DFT results

clean Si(100)-p(2×2) with buckled dimers, C atom (in CO; bonded to O, and to Si of the surface) of reacted Mo(CO)6 (split into C5MoO5 (on Si) and CO (on Si)), surface coverage 0.85 nm⁻²
functional: HSE06 ΔSCF on r2SCAN+rVV10 geometries
remark: not checked against measurements; other products may be lower; less sure, as electrons probably drifted into a level that the hole pulls down
core-level C 1s binding-energy shift (relative to C bonded to O and Mo in gaseous hexacarbonylmolybdenum): -1.45 eV

(Mg, Hf) co-doped layered hexagonal AlN with 8.33% Mg and 8.33% Hf on the cation sites, layers held flat, fully relaxed, single Al40Mg4Hf4N48 SQS
functional: PBEsol
remark: not checked against measurements
a-axis lattice constant: 3.358 Å
cell length c: 4.223 Å

polar orthorhombic (space group No. 29) ZrO2 co-substituted with Gd (6.25% of cation sites) and Sc (6.25% of cation sites) plus compensating O-site vacancies (3.12% of O sites), fully relaxed, single Zr28Gd2Sc2O62 SQS
functional: LDA
remark: not checked against measurements; a more distorted form of the stress-free polar phase is lower
a-axis lattice constant: 5.206 Å
b lattice parameter: 5.033 Å
cell length c: 5.075 Å

the gas-phase dissociation CHClBr2 → CClBr2 + H
functional: B2GP-PLYP-D3(BJ)//ωB97X-D3(BJ)
remark: not checked against measurements
bond dissociation energy D_0: 3.87 eV